Calculated properties

Calculations on C on O's site next to Si on Zr's site in monoclinic ZrO2 (P21/c) (charge +1, spin 1/2, on the O site with 4 Zr at a mean 2.21 Å, about C1 symmetry, nucleus: Si with 3 O at 1.64 to 1.67 Å and 1 C at 1.86 Å, part of the defect, 1.86 Å from the atom with the most spin) with DFT-HSE06 (remark: this charge is never the stable one; the isotropic part lacks core polarization) yield a Fermi-contact hyperfine coupling a for silicon-29 of 39.4 MHz and an axial component b of the ²⁹Si hyperfine tensor (A∥ = a + 2b) of -3.39 MHz. Calculations on the Mg(Hf)-Hᵢ complex in ZrHfO₄ (Pc, No. 7) (net magnetization 1 μB (q = 0), 0 μB (q = -1), metastable geometry for q = -1) with DD-r²SCAN (remark: one charge is never the lowest (negative U)) yield a ΔQ (0/-1) of 2.83 amu^½ Å and a max. atomic displacement, 0/-1 of 0.19 Å. With HSE06 on r²SCAN geometries, we obtain for a Zn atom (bonded to 4 O; 3.86 Å from the defect) at interstitial H (charge -1; as H on metal; nearest metals Zn at 1.7 Å, Zn at 1.8 Å, Zn at 2.3 Å, Zn at 2.4 Å and Zn at 2.7 Å) in amorphous gallium zinc oxide with an atomic Ga:Zn ratio of 1:1 (remark: such values missed their lab check; a learned potential made the glass; usually not the lowest form at this charge; includes a lasting rearrangement of the glass) a C_Q (e²qQ/h) of ⁶⁷Zn of -23.9 MHz. With G0W0@ωB97X-D3(BJ)//ωB97X-D3(BJ), we obtain for gaseous SnMe3(SMe) (name: (methanethiolato)trimethyltin) (remark: not checked against measurements) a BE of occupied level 8 (levels counted from the highest, degeneracies grouped) of 15.4 eV, a BE of occupied level 9 (levels counted from the highest, degeneracies grouped) of 19.8 eV, a BE of occupied level 10 (levels counted from the highest, degeneracies grouped) of 22.0 eV, a BE of occupied level 11 (levels counted from the highest, degeneracies grouped) of 22.5 eV and a BE of occupied level 12 (levels counted from the highest, degeneracies grouped) of 23.9 eV. Calculations on a Zn atom (bonded to 3 O and 1 H; to 5 O without the defect; 1.70 Å from the defect) at interstitial H (charge -1; as H on metal; nearest metals Zn at 1.7 Å, Zn at 1.7 Å, Ga at 2.9 Å, Zn at 3.1 Å and Ga at 3.4 Å) in amorphous In-Ga-Zn oxide (In:Ga:Zn = 1:3:6) with HSE06 on r²SCAN geometries (remark: such values missed their lab check; a learned potential made the glass; usually not the lowest form at this charge) yield a C_Q (e²qQ/h) of ⁶⁷Zn of -22.7 MHz. Calculations on diffusion of the pair of substitutional Al and a vacancy on Ti sites along the (011) twin boundary in C54 TiSi2 (cell setting with a < b < c) with RPBE (remark: not checked against measurements) yield an energy of the defect at the boundary minus that of the same defect in bulk TiSi₂ of -0.89 eV. With PBEsol + Landauer transport, we obtain for W substituting for Al at the Σ11 (113)[1-10] symmetric tilt grain boundary in L12 Al3Sc (1.81 solute atoms per nm²) (remark: the same calculation in r2SCAN missed its lab check on pure metals' clean boundaries; may not be converged) a change in specific resistance relative to the clean grain boundary of -0.14 fΩ m², an AR of 1.57 fΩ m², a mean electron reflectivity of 47.4 % and an areal Landauer conductance of 0.3023 ×10¹⁵ S/m². Calculations on isolated Cr atom on free-standing monolayer 1H-MoS₂ stretched biaxially by 2%, with two closest-spaced S vacancies on opposite faces with RPBE on r²SCAN+rVV10 geometries (remark: the same calculation in r2SCAN+rVV10 missed its lab check; the top is a crossing of two electronic states) yield a transition-state energy for penetration relative to the free atom of -0.26 eV and an energy of the penetration transition state referenced to the adatom on the pristine sheet of 0.59 eV. With rev-vdW-DF2, we obtain for CH₃O* on Rh(100) a net Bader charge of the adsorbate of -0.41 e, an adsorbate-induced work function change, one adsorbate per 1.16 nm² of -0.36 eV and a highest harmonic wavenumber of the adsorbate of 2993 cm⁻¹. Calculations on the Al(C₂H₅)₂I* → Al(C₂H₅)₂* + I* step on Al-terminated D0₂₃-ZrAl₃(110) with r²SCAN+rVV10//rev-vdW-DF2 (remark: the same calculation in rev-vdW-DF2 missed its lab check; no saddle, as the path falls straight to the products; a reactant or product has no intact minimum; further bonds break past the saddle) yield an energy of the highest point on the proposed path relative to the gas-phase reactant of -1.87 eV. With RPBE on r²SCAN geometries, we obtain for the Zn(Si) defect in NbSi₂ (P6₂22, No. 180) (remark: not checked against measurements) a Zn impurity formation energy, referenced to bulk Zn and bulk Si of 0.87 eV. Calculations on S-doped GaAlAs₂ (P-4m2, 1.4×10²¹ cm⁻³, 6.25% of As sites substituted) (chemically ordered alloy, periodic neutral impurities, r2SCAN lattice of the undoped host, spin-orbit coupling neglected) with HSE06 on r²SCAN geometries (remark: not checked against measurements; the sampled k-points may miss some valleys) yield a Fermi energy EF above the conduction-band minimum (CBM) of 0.482 eV. Calculations on layered hexagonal (held flat) ZnO with Sn on 4.17% of the cation sites and compensating vacancies on 4.17% of the cation sites (stress-free, one quasi-random Zn44Sn2O48 cell) with HSE06 on r²SCAN+rVV10 geometries (remark: this method missed its lab check) yield a calculated band gap (counting any defect levels) of 2.54 eV. Calculations on wurtzite-type AlN with zinc substituted on 16.7% and silicon on 16.7% of the cation sites (Al₃₂Zn₈Si₈N₄₈ SQS (one configuration), (0001) film strained biaxially by 0%, homogeneous +P to -P or reverse switching through the layered hexagonal structure) with r²SCAN+rVV10 (remark: not checked against measurements) yield a ferroelectric switching barrier of 509.4 meV per formula unit, an energy difference between the reversed and initial states at fixed dopant positions of 0.0 meV per formula unit and a half the switched polarization along c of 138.2 μC cm⁻². Calculations on a C atom (in a molecule with no bond to the surface; bonded to 3 H and C; one of 4 alike) of intact adsorbed Zr(NEtMe)4 on α-cristobalite SiO2(101) with 2.4 OSiMe3 and 2.4 OH per nm² (coverage 0.61 per nm²) with r²SCAN+rVV10 (remark: one of several forms of this termination) yield a bond length d(C-H) of 1.09 Å, a d_C-C of 1.52 Å and a height above the topmost non-hydrogen atom of the adsorbate-free surface of 5.6 Å. Calculations on the reaction PH2C(CH3)3(g) → PHC(CH3)3* + H* (dissociative adsorption; PHC(CH3)3 goes to the Ga atom and H to the As atom) at two bonded surface atoms (bare Ga and bare As) on clean GaAs (110) facet (lateral cell area of 1.35 nm²) with transition-state theory on rev-vdW-DF2//r²SCAN+rVV10 (remark: r2SCAN+rVV10 missed its lab check on barriers) yield a log10[k(400 °C)/s⁻¹], starting from the adsorbed state of 3.0, a log10[k(550 °C)/s⁻¹], starting from the adsorbed state of 4.9 and a log10[k(700 °C)/s⁻¹], starting from the adsorbed state of 6.1. With RPBE//r²SCAN+rVV10, we obtain for a neutral Sb atom on N's site in AlN(0001) covered with H (H on three of every four top atoms, 1.00 nm² cell) (remark: r2SCAN+rVV10 missed its lab check; includes a rearrangement of the surface) a segregation energy from the sixth atomic layer to the fourth atomic layer (negative if favourable) of -0.95 eV. With HSE06 band edges on the r²SCAN+rVV10 line-up, we obtain for the TiN/o-HfO₂/TiN stack in short circuit ((001)-oriented Pca2_1 film, N-terminated (111) electrodes) (NaCl-type TiN strained onto a film of 8 cation planes, sharp-interface monodomain model, polarization relative to the cubic CaF₂-type structure) (remark: this method missed its lab check; an electrode reconstructed) an EC − EF at the interface that the polarisation points away from of 3.34 eV, an n-type Schottky barrier with polarisation pointing towards the interface of 5.23 eV, a depth of the valence-band maximum below the electrode Fermi level (P away from the interface) of 2.91 eV and a hole Schottky barrier height with polarization pointing toward the interface of 1.01 eV. With DFT-r2SCAN, we obtain for a free-standing 2.92 nm thick (111) film of TaN (Fm3̄m, No. 225) (23-layer slab, Ta-terminated on both sides) (remark: not checked against measurements) a formation energy per atom relative to the bulk compound at 0 K (chemical potential of excess atoms taken from tantalum metal) of 0.113 eV atom⁻¹ and a surface energy per nominal area at 0 K (excess atoms referenced to Ta metal) of 2.49 J m-2. Calculations on an Al atom (bonded to 5 O at 1.85 to 1.93 Å; 2.3 Å from the defect's centre; 0.7 Å into the amorphous Al2O3 from the interface) at an O vacancy (charge 0; 0.4 Å into the amorphous Al2O3 from the interface) in a stack of amorphous Al₂O₃/amorphous In₃GaZn₂O₈ heterostructure with r²SCAN ΔSCF on HSE06 geometries (remark: atoms' shifts narrowly missed their lab check; one small model of the interface; the frozen core made Al's shifts 12% off in test molecules) yield an EB(Al 2p, with defect) − EB(Al 2p, same atom without defect) of 0.07 eV. With BEEF-vdW on rescaled rev-vdW-DF2 geometries, we obtain for H diffusion into the Sc-terminated ScSi(010) surface (axes c < a < b, the most weakly bound atom of an adsorbed layer of 10.3 H atoms/nm² (6 per cell), with the others left on the surface, from its most stable site up to 2.15 Å deep to that 2.15 to 4.3 Å deep) (remark: not checked against measurements; not the effective barrier, as the route passes a lower minimum that would trap the atom) an ETS − EIS without zero-point energy of 0.16 eV. With LAK on r²SCAN geometries, we obtain for an O atom (bonded to 3 In at 2.07 to 2.24 Å) in amorphous indium gallium oxide with an atomic In:Ga ratio of 2:1 (defect-free quenched configuration #8) (remark: such values missed their lab check; a learned potential made the glass) a nuclear quadrupole coupling constant C_Q of ¹⁷O of -3.76 MHz. Calculations on N interstitial migration in Re (P6₃/mmc, No. 194) (along [001], the fastest diffusion direction) with r²SCAN + harmonic transition-state theory (remark: this method missed its lab check on diffusivities) yield a common logarithm of the diffusion constant in m² s⁻¹ at 100 °C of -32.0, a common logarithm of the diffusion constant in m² s⁻¹ at 400 °C of -20.0, a common logarithm of the diffusion constant in m² s⁻¹ at 800 °C of -14.4, an apparent activation energy of the diffusion coefficient at 400 °C of 2.00 eV and a log₁₀[D₀/(m² s⁻¹)] at 400 °C of -5.0. Calculations on perovskite-type KTaO₃ (epitaxial (111) film, -2% in-plane biaxial strain, R3̄m symmetry) with r²SCAN+rVV10 (remark: not checked against measurements) yield an oxygen character of the valence-band-edge states of 1 and a CBM Ta fraction of 0.93.